Simulation summary

We ran r2SCAN on Li2MgSb in Fm-3m and found that its least plasma energy over polarisations is 6.01 eV, its share of sunlight that a flat surface absorbs is 46 %, its plasmonic quality −ε1/ε2 at 300 nm is 0.95, its reflectance at 300 nm is 65 %, its transmittance of daylight through a film 10 nm thick is 42 % and its contrast of the reflectance between polarisations at 300 nm is 0 points.
We ran r²SCAN+rVV10 on tetragonal BaZnGeF in P4/nmm and found that its least plasma energy over polarisations is 0.29 eV, its share of sunlight that a flat surface absorbs is 61 %, its plasmonic quality −ε1/ε2 at 633 nm is 0.00 and its reflectance at 633 nm is 28 %.
We ran PBEsol on half-Heusler MgCuSb in F-43m (wavelength: 250, thickness: 10) and found that its least plasma energy over polarisations is 2.90 eV, its ratio of the second-greatest to the greatest of the three principal plasma energies is 1, its reflectance at 250 nm is 60 %, its plasmonic quality −ε1/ε2 at 250 nm is 0.91, its lightness L* is 77 and its redness a* is 1.
We ran PBE on hexagonal lithium nickel nitride (Li5Ni3N3) in P-62m (wavelength: 633, thickness: 10) and found that its least plasma energy over polarisations is 1.19 eV, its width of the clear window above the lowest plasmon is 0.27 eV, its reflectance at 633 nm is 47 %, its plasmonic quality −ε1/ε2 at 633 nm is 0.29, its lightness L* is 74 and its redness a* is -1.
We ran r2SCAN on tetragonal intermetallic Lu2Hf2TaAg3 in P4/mmm (wavelength: 633, thickness: 10) and found that its least plasma energy over polarisations is 3.06 eV, its reflectance at 633 nm is 56 %, its plasmonic quality −ε1/ε2 at 633 nm is 0.46, its lightness L* is 76, its redness a* is 0.00 and its yellowness b* is 11.
When cubic intermetallic PtGaAl in F-43m (wavelength: 800, thickness: 10) is calculated with PBE, the least plasma energy over polarisations is 8.00 eV, the reflectance at 800 nm is 90 %, the plasmonic quality −ε1/ε2 at 800 nm is 3.21, the lightness L* is 88, the redness a* is -2 and the yellowness b* is 45.
We ran r2SCAN on orthorhombic BiTh2SbN2 in Pccm (wavelength: 1064, thickness: 10) and found that its least plasma energy over polarisations is 1.14 eV, its reflectance at 1064 nm is 70 %, its plasmonic quality −ε1/ε2 at 1064 nm is 3.55, its lightness L* is 73, its redness a* is 7 and its yellowness b* is 11.
We ran r²SCAN+rVV10 on tetragonal barium copper antimonide (BaCuSb2) in P4/nmm and found that its least plasma energy over polarisations is 1.07 eV, its share of sunlight that a flat surface absorbs is 46 %, its plasmonic quality −ε1/ε2 at 1550 nm is 2.05, its reflectance at 1550 nm is 75 %, its transmittance of daylight through a film 10 nm thick is 61 % and its contrast of the reflectance between polarisations at 1550 nm is 51 points.
When tetragonal yttrium telluride (YTe5) in P4/nmm (wavelength: 633, thickness: 10) is calculated with PBE, the least plasma energy over polarisations is 0.17 eV, the reflectance at 633 nm is 70 %, the plasmonic quality −ε1/ε2 at 633 nm is 1.75, the lightness L* is 83, the redness a* is 3 and the yellowness b* is 10.
We ran r2SCAN on LiCu2Ge in Fm-3m and found that its least plasma energy over polarisations is 7.70 eV, its share of sunlight that a flat surface absorbs is 29 %, its plasmonic quality −ε1/ε2 at 633 nm is 3.35, its reflectance at 633 nm is 80 %, its transmittance of daylight through a film 10 nm thick is 76 % and its contrast of the reflectance between polarisations at 633 nm is 0 points.
We ran PBE on CaAu2 in I4/mmm (wavelength: 633, thickness: 10) and found that its least plasma energy over polarisations is 4.16 eV, its width of the clear window above the lowest plasmon is 0.00 eV, its reflectance at 633 nm is 62 %, its plasmonic quality −ε1/ε2 at 633 nm is 0.04, its lightness L* is 85 and its redness a* is -9.
We ran r²SCAN+rVV10 on orthorhombic silver beryllium chloride (Ag2BeCl6) in C222 and found that its least plasma energy over polarisations is 0.59 eV, its share of sunlight that a flat surface absorbs is 63 %, its plasmonic quality −ε1/ε2 at 633 nm is 0.00, its reflectance at 633 nm is 41 % and its contrast of the reflectance between polarisations at 633 nm is 75 points.
When trigonal intermetallic ScZr2Ru2Cu in P-3m1 (wavelength: 633, thickness: 10) is calculated with PBE, the least plasma energy over polarisations is 3.99 eV, the reflectance at 633 nm is 54 %, the plasmonic quality −ε1/ε2 at 633 nm is 0.00, the lightness L* is 76, the redness a* is 4 and the yellowness b* is 0.00.
When cubic SrMoO3 in Pm-3m is calculated with r2SCAN, the least plasma energy over polarisations is 1.95 eV, the share of sunlight that a flat surface absorbs is 46 %, the plasmonic quality −ε1/ε2 at 633 nm is 1.20, the reflectance at 633 nm is 66 %, the transmittance of daylight through a film 10 nm thick is 73 % and the contrast of the reflectance between polarisations at 633 nm is 7 points.
We ran PBEsol on orthorhombic barium cadmium carbide (BaCdC4) in Fmmm (wavelength: 450, thickness: 10) and found that its least plasma energy over polarisations is 2.01 eV, its ratio of the second-greatest to the greatest of the three principal plasma energies is 1, its reflectance at 450 nm is 41 %, its plasmonic quality −ε1/ε2 at 450 nm is 0.07, its lightness L* is 75 and its redness a* is 0.00.
When orthorhombic lutetium cobalt nickel phosphide (LuCoNi3P2) in Pmn21 (wavelength: 633, thickness: 10) is calculated with r2SCAN, the least plasma energy over polarisations is 1.51 eV, the ratio of the second-greatest to the greatest of the three principal plasma energies is 0.93, the reflectance at 633 nm is 56 %, the plasmonic quality −ε1/ε2 at 633 nm is 0.24, the lightness L* is 77 and the redness a* is 1.
We ran r2SCAN on orthorhombic intermetallic NaHg in Cmmm and found that its least plasma energy over polarisations is 5.75 eV, its share of sunlight that a flat surface absorbs is 24 %, its plasmonic quality −ε1/ε2 at 800 nm is 4.77, its reflectance at 800 nm is 91 %, its transmittance of daylight through a film 10 nm thick is 73 % and its contrast of the reflectance between polarisations at 800 nm is 9 points.
We ran r2SCAN on rhombohedral In2TeBr in R-3m and found that its least plasma energy over polarisations is 3.47 eV, its share of sunlight that a flat surface absorbs is 60 %, its plasmonic quality −ε1/ε2 at 633 nm is 0.00 and its reflectance at 633 nm is 27 %.
We ran r²SCAN+rVV10 on rhombohedral Y2PCl2 in R-3m and found that its least plasma energy over polarisations is 0.08 eV, its share of sunlight that a flat surface absorbs is 57 %, its plasmonic quality −ε1/ε2 at 1064 nm is 3.12, its reflectance at 1064 nm is 68 %, its transmittance of daylight through a film 10 nm thick is 66 % and its contrast of the reflectance between polarisations at 1064 nm is 68 points.
We ran r²SCAN+rVV10 on trigonal calcium indium nitride (CaIn5N2) in P-3m1 (wavelength: 633, thickness: 10) and found that its least plasma energy over polarisations is 0.53 eV, its ratio of the second-greatest to the greatest of the three principal plasma energies is 1, its reflectance at 633 nm is 75 %, its plasmonic quality −ε1/ε2 at 633 nm is 1.34, its lightness L* is 90 and its redness a* is -1.
We ran r2SCAN on YPd2Au in P4/mmm (wavelength: 633, thickness: 10) and found that its least plasma energy over polarisations is 3.30 eV, its reflectance at 633 nm is 55 %, its plasmonic quality −ε1/ε2 at 633 nm is 0.00, its lightness L* is 77, its redness a* is 4 and its yellowness b* is -2.
We ran PBEsol on orthorhombic lithium antimonide (Li2Sb) in Pmmn (wavelength: 555, thickness: 10) and found that its least plasma energy over polarisations is 0.85 eV, its ratio of the second-greatest to the greatest of the three principal plasma energies is 0.35, its reflectance at 555 nm is 37 %, its plasmonic quality −ε1/ε2 at 555 nm is 0.00, its lightness L* is 69 and its redness a* is 9.
We ran r2SCAN on rhombohedral ordered InTe0.5S0.5 in R-3m and found that its least plasma energy over polarisations is 5.85 eV, its share of sunlight that a flat surface absorbs is 42 %, its plasmonic quality −ε1/ε2 at 633 nm is 0.00 and its reflectance at 633 nm is 21 %.
We ran r²SCAN+rVV10 on HgTaS2 in P63/mmc and found that its least plasma energy over polarisations is 1.72 eV, its share of sunlight that a flat surface absorbs is 59 %, its plasmonic quality −ε1/ε2 at 633 nm is 0.00 and its reflectance at 633 nm is 26 %.